| compound | space group | system | theory | result |
|---|---|---|---|---|
| PtAgCuAl3 | Pmm2 | - | r²SCAN-L | density of states N(E) averaged over approximately EF ± 0.2 eV 0.389 states/eV per atom |
| tetragonal Hf2Ge | #140 | under +4.5% shear between [001] and [110] | r²SCAN+rVV10 | density of states N(E) averaged over approximately EF ± 0.2 eV 0.324 states/eV per atom |
| tetragonal V2Co | #140 | lattice parameters set to Ta2Co values | HSE06 | density of states N(E) averaged over approximately EF ± 0.2 eV 0.926 states/eV per atom |
| T′-phase La2CuO4 | - | (110)-plane biaxial strain: +2% | PBEsol | density of states N(E) averaged over approximately EF ± 0.2 eV 0.122 states/eV per atom; strain-induced change in total energy 9.605 meV atom⁻¹; ⟨σ∥⟩ (tension positive) 5.352 GPa |
| rhombohedral In2N | #166 | - | HSEsol | density of states N(E) averaged over approximately EF ± 0.2 eV 0.221 states/eV per atom |
| α-VIr | Cmmm | -1.2% uniaxial strain along [010] | MS2 | density of states N(E) averaged over approximately EF ± 0.2 eV 0.511 states/eV per atom; mean carrier speed at the Fermi energy 3.048 10⁵ m/s |
| Ga3AsN2 | I-4m2 | - | optB88-vdW | density of states N(E) averaged over approximately EF ± 0.2 eV 0.108 states/eV per atom |
| FePt2Ni | P4/mmm | -2.25% uniaxial strain along [001], other dimensions held | r2SCAN | density of states N(E) averaged over approximately EF ± 0.2 eV 0.570 states/eV per atom; mean carrier speed at the Fermi energy 4.408 10⁵ m/s; spin polarization near EF -55.21 %; highest spin moment of any atom 3.471 μB; strain-induced change in total energy 6.932 meV atom⁻¹; σ (uniaxial, tension positive) -7.534 GPa |
| Au2In2BiSb | P-4m2 | +1% biaxial strain in the (001) plane | PBEsol | density of states N(E) averaged over approximately EF ± 0.2 eV 0.359 states/eV per atom; strain-induced change in total energy 1.574 meV atom⁻¹; ⟨σ∥⟩ (tension positive) 1.005 GPa |
| V2MoAl | Ama2 | - | optPBE-vdW | density of states N(E) averaged over approximately EF ± 0.2 eV 1.349 states/eV per atom |
| rhombohedral SrNiCuSi | #160 | - | SCAN | density of states N(E) averaged over approximately EF ± 0.2 eV 0.410 states/eV per atom; mean carrier speed at the Fermi energy 6.082 10⁵ m/s |
| tetragonal TiPdAu | #107 | (110)-plane biaxial strain: -1% | HSEsol | density of states N(E) averaged over approximately EF ± 0.2 eV 0.325 states/eV per atom; mean carrier speed at the Fermi energy 5.358 10⁵ m/s; strain-induced change in total energy 4.002 meV atom⁻¹; ⟨σ∥⟩ (tension positive) -4.288 GPa |